Simulation summary

- Ba2MnVO6 (#25), (001) biaxial strain, ε_∥ = +3%, ε_⊥ = 0: DFT (PBEsol) DOS near E_F (about ±0.2 eV) 0.172 states/eV per atom, spin polarization ratio near the Fermi energy 58.86 %, largest atomic spin magnetic moment 3.113 μ_B, direction-averaged in-plane stress σ_ip (positive for tension) 7.115 GPa
- SrSi2Ge (#123), P = 0.5 GPa: DFT (PBE) (remark: doubtful) DOS near E_F (about ±0.2 eV) 0.266 states/eV per atom, Fermi velocity averaged over the Fermi surface 6.345 10⁵ m/s
- Ta3SiC4 (#215): DFT (PBE) DOS near E_F (about ±0.2 eV) 0.540 states/eV per atom
- HfWN2 (#187), (0001) biaxial strain, ε_∥ = +2.4%, ε_⊥ = 0: DFT (PBE) DOS near E_F (about ±0.2 eV) 0.334 states/eV per atom, Fermi velocity averaged over the Fermi surface 2.659 10⁵ m/s, strain-induced change in total energy 26.56 meV per atom, direction-averaged in-plane stress σ_ip (positive for tension) 15.54 GPa
- NbSe2, sheet, -0.75% biaxial strain in its plane: GFN1-xTB (tight binding) DOS near E_F (about ±0.2 eV) 1.618 states/eV per atom, strain-induced change in total energy 0.581 meV per atom, mean in-plane 2D stress (positive = tensile) -0.341 N/m
- Lu2Sc2Sn3 (#187), P = 6 GPa: DFT (PBE) (remark: doubtful) DOS near E_F (about ±0.2 eV) 0.567 states/eV per atom
- CsCl-type MnHg (#221): DFT (PBE) (remark: not the ground state) DOS near E_F (about ±0.2 eV) 0.781 states/eV per atom, Fermi velocity averaged over the Fermi surface 4.371 10⁵ m/s, spin polarization ratio near the Fermi energy -58.42 %, largest atomic spin magnetic moment 3.853 μ_B [observed: ordered moment 3.7 μB (powder, for Mn, neutron diffraction)]
- beta-TiCl3 (#193): PBE+D3(BJ) (remark: doubtful) DOS near E_F (about ±0.2 eV) 0.587 states/eV per atom, spin polarization ratio near the Fermi energy 65.93 %
- Ti2NiAl5 (P2), at 16 GPa: DFT (r2SCAN) DOS near E_F (about ±0.2 eV) 0.518 states/eV per atom
- Ni4GeSi3 (R3), +1% biaxial strain in the (0001) plane: DFT (PBEsol) DOS near E_F (about ±0.2 eV) 0.361 states/eV per atom
- gamma-VH2 (Fm-3m): DFT (PBEsol) DOS near E_F (about ±0.2 eV) 0.475 states/eV per atom, Fermi velocity averaged over the Fermi surface 3.426 10⁵ m/s
- Mn2ZnAl (#123): SCAN DOS near E_F (about ±0.2 eV) 0.538 states/eV per atom, Fermi velocity averaged over the Fermi surface 4.168 10⁵ m/s, spin polarization ratio near the Fermi energy -49.77 %, largest atomic spin magnetic moment 3.003 μ_B
- Ta2Ga3 (#83): BLYP DOS near E_F (about ±0.2 eV) 0.509 states/eV per atom
- MnFeCo4Ni2 (#156): DFT (PBEsol) DOS near E_F (about ±0.2 eV) 1.143 states/eV per atom, spin polarization ratio near the Fermi energy -27.78 %, largest atomic spin magnetic moment 2.234 μ_B
- TiNiGeSi (Pm), -0.8% biaxial strain in the (001) plane: DFT (PBEsol) DOS near E_F (about ±0.2 eV) 0.598 states/eV per atom, strain-induced change in total energy 1.124 meV per atom, direction-averaged in-plane stress σ_ip (positive for tension) -1.637 GPa
- Heusler Cu2CoSn, P = 8 GPa: DFT (r2SCAN) (remark: doubtful: the run may have ended in a false, metastable or unconverged electronic or spin state) DOS near E_F (about ±0.2 eV) 0.829 states/eV per atom, Fermi velocity averaged over the Fermi surface 3.432 10⁵ m/s, spin polarization ratio near the Fermi energy -65.38 %, largest atomic spin magnetic moment 1.392 μ_B
- Ta2NbW3 (#65), under biaxial strain of +2% in the (001) plane: DFT-LDA DOS near E_F (about ±0.2 eV) 0.716 states/eV per atom
- CoBr2, atomically thin sheet, using the CoCl2 cell parameters: DFT-LDA DOS near E_F (about ±0.2 eV) 0.818 states/eV per atom, spin polarization ratio near the Fermi energy 93.34 %, largest atomic spin magnetic moment 0.810 μ_B
- CaAg3 (I4/mmm): WC DOS near E_F (about ±0.2 eV) 0.420 states/eV per atom, Fermi velocity averaged over the Fermi surface 7.789 10⁵ m/s
- HfRhSi (P-62m), on the lattice of HfRhGe: DFT (r2SCAN) DOS near E_F (about ±0.2 eV) 0.572 states/eV per atom
- Ge2BiInTe5 (#160): DFT-LDA DOS near E_F (about ±0.2 eV) 0.271 states/eV per atom
- Ta2Si3C3Sn2 (#160): DFT (r2SCAN) DOS near E_F (about ±0.2 eV) 0.502 states/eV per atom
- ZrTa2Nb2N5 (#160): DFT (PBEsol) (remark: doubtful) DOS near E_F (about ±0.2 eV) 0.455 states/eV per atom
- ordered Ta0.25Nb0.75C (#25): DFT (PBE) DOS near E_F (about ±0.2 eV) 0.455 states/eV per atom